First-principles data

- AcO3Ti (Pm-3m): r²SCAN E_f -3.50 eV atom⁻¹
- BeB2N2 (P3m1): HSE net magnetization 0.00 μB per atom
- BaFe2O4 (Ama2), transition: Néel: r2SCAN+U+rVV10 fit to orders, mean field molecular-field Néel point (fit to ordered spin states) 1307 K
- CuAu-ordered CuInS2: derived from the RPA on formation and cohesion (on PBEsol's orbitals) RPA-calculated energy of formation per atom of sulfur -1.21 eV
- Cl6FeMn2 (C2/m): r2SCAN+U+rVV10 mass density 3.12 g/cm³, energy above the convex hull of competing phases 1 meV atom⁻¹
- AlMgSr (Imm2): r²SCAN calculated bandgap energy 0.00 eV
- BiCuHgOSe2 (P21/m): HSE calculated bandgap energy 0.42 eV
- AlLi2NiO4 (Imma): r2SCAN+U largest atom-resolved magnetic moment 1.41 Bohr magnetons, net magnetization 0.28 T, spin polarization ratio at the Fermi energy (absolute value) 23 %, E(lowest non-FM order) − E(FM) 56.7 meV per magnetic atom